Simulation summary

r2SCAN meta-GGA predicts that an O atom (bonded to 2 In and 2 Zn; 2.99 Å from the defect) at interstitial H (charge -1; as H on metal; nearest metals In at 1.8 Å, Ga at 2.0 Å, Ga at 2.6 Å, Zn at 2.8 Å and In at 3.4 Å) in In-Ga-Zn oxide (amorphous, 5:1:3 metal atomic ratio) (remark: such values missed their lab check; a learned potential made the glass; usually not the lowest form at this charge) has a quadrupole coupling C_Q of ¹⁷O of -2.64 MHz and a field-gradient asymmetry η of 0.27. RPBE gives an isolated Co adatom on the clean (001) surface of tetragonal β-Mo<sub>2</sub>N-type W<sub>2</sub>N (remark: the same calculation in r2SCAN+rVV10 missed its lab check on metal adatoms; the adatom is metastable, as it's lower once it enters or rearranges the surface; the surface is metastable, as it has a lower form) an adsorption energy from the free atom (negative if bound) of -3.621 eV. r2SCAN meta-GGA predicts that the Ti vacancy at the C54-TiSi<sub>2</sub>(111) surface with Si termination (ideal cut, with a the shortest axis and c the longest) (remark: not checked against measurements; a lower path may exist; uses lower magnetic states in which it wasn't relaxed; another, rearranged cut of this plane is lower) has a Vineyard attempt frequency (along [-110]) of 840 THz and a magnitude of the saddle's imaginary frequency (along [-110]) of 2.2 THz. r2SCAN meta-GGA predicts that an In atom (bonded to 5 O; 2.67 Å from the defect) at interstitial H (charge -1; as a hydroxyl; nearest metals In at 2.5 Å, In at 2.7 Å, Zn at 2.8 Å, In at 2.8 Å and In at 3.1 Å) in amorphous InGaZnO<sub>4</sub> with a low mass density of 5.24 g cm⁻³ (remark: such values missed their lab check, which had only other elements; a learned potential made the glass; metals trap two of the electrons, and in HSE06 such forms are almost never as stable as charge +1; includes a lasting rearrangement of the glass) has a quadrupole coupling C_Q of ¹¹⁵In of -307 MHz and a field-gradient asymmetry η of 0.53. r2SCAN meta-GGA gives a Zn atom (bonded to 4 O; 3.46 Å from the defect) at an O vacancy holding one H (charge +1; as H on metal; the missing O was bonded to 1 In and 2 Zn; nearest metals Zn at 2.0 Å, Zn at 2.2 Å, In at 2.5 Å, Zn at 3.0 Å and In at 3.1 Å) in In-Ga-Zn oxide (amorphous, 2:1:3 metal atomic ratio) (remark: not checked against measurements; a learned potential made the glass; without the cell's charged background, about 0.2 eV higher per unit of positive charge; with the core hole its sign may differ) an initial-state Zn 1s binding-energy shift (relative to its element's mean in the defect-free film) of 0.09 eV and an initial-state Zn 1s binding-energy shift (relative to the same atom without the defect) of -0.20 eV. rev-vdW-DF2 gives Cu in place of one Ir atom 2.2 Å below the stepped Ir(211) surface (remark: this method missed its lab check on pure metals) a substitution energy (Cu taken from solid Cu, Ir returned to solid Ir) of 0.12 eV and a segregation energy (from the like site 4.6 Å deep, negative if this site is favored) of -0.47 eV. r²SCAN-D4//ωB97X-D3(BJ) predicts that the dissociation of an isolated SbH<sub>2</sub> molecule into SbH and H⁻ upon capture of a free electron (remark: not checked against measurements) has a thermochemical threshold energy at 0 K of 1.92 eV. LC-ωPBE-D3(BJ)/SMD//B3LYP-D4 predicts that water-induced Si–O bond scission in aqueous Si(OSiH<sub>3</sub>)(OH)<sub>2</sub>-OSiH<sub>3</sub> (a molecular model of SiO<sub>2</sub>) (3 further explicit waters, in pure water, associative path) (remark: this method missed its lab check; in ωB97M-V/SMD it lies below a neighboring minimum, so is no barrier from that side) has a Gibbs energy of the first transition state relative to the separated reactants (Si-O forms, 25 °C) of 53.0 kJ/mol, a Gibbs energy of the second transition state relative to the separated reactants (2 H transfers, 25 °C) of 83.4 kJ/mol, a Gibbs energy of the third transition state relative to the separated reactants (H transfer, 25 °C) of 78.2 kJ/mol and a Gibbs energy of the fourth transition state relative to the separated reactants (Si-O breaks, 25 °C) of 81.3 kJ/mol. HSE06 on r²SCAN geometries predicts that an O atom (bonded to 4 Zn at 1.90 to 2.03 Å) in In-Ga-Zn oxide (amorphous, 5:1:6 metal atomic ratio) (defect-free, quenched sample 2) (remark: such values missed their lab check; a learned potential made the glass) has a quadrupole coupling C_Q of ¹⁷O of -3.65 MHz. r2SCAN meta-GGA gives an O atom (bonded to 3 Zn; to 4 Zn without the defect; 2.97 Å from the defect) at an O vacancy holding one H (charge +1; as H on metal; the missing O was bonded to 1 Ga and 3 Zn; nearest metals Ga at 1.7 Å, Zn at 1.9 Å, Zn at 2.5 Å, Zn at 2.6 Å and Zn at 3.2 Å) in In-Ga-Zn oxide (amorphous, 1:1:4 metal atomic ratio) (remark: not checked against measurements; a learned potential made the glass; includes a lasting rearrangement of the glass; without the cell's charged background, about 0.2 eV higher per unit of positive charge; with the core hole its sign may differ) an initial-state O 1s binding-energy shift (relative to its element's mean in the defect-free film) of -0.37 eV and an initial-state O 1s binding-energy shift (relative to the same atom without the defect) of -0.21 eV. HSE06 ΔSCF gives a Si atom (bonded to 1 O at 1.65 Å, 1 Cl at 2.08 Å and 2 Si at 2.29 to 2.31 Å; bonded to the added Cl; 0.8 Å into the Si from the Si/SiO2 interface at the channel's upper face) at a Si dangling bond (backed by two Si and one O) with added Cl (charge 0; 0.2 Å into the Si from the Si/SiO2 interface at the channel's upper face) in a stack of HfO<sub>2</sub> on Si(001) with an interfacial SiO<sub>2</sub> layer (remark: atoms' shifts narrowly missed their lab check; one small model of the interface; the frozen core made Si's shifts 12% too large in test molecules) a core-level Si 2p binding-energy shift (relative to the mean line inside the Si without the defect) of 1.69 eV. HSE06 on r²SCAN+rVV10 geometries predicts that Ti-doped orthorhombic Pbcn Hf<sub>0.5</sub>Zr<sub>0.5</sub>O<sub>2</sub> with 37.5% of cation sites doped (stress-free, one quasi-random Ti12Hf10Zr10O64 cell) (remark: not checked against measurements) has an energy relative to the monoclinic phase of -4.3 meV per formula unit.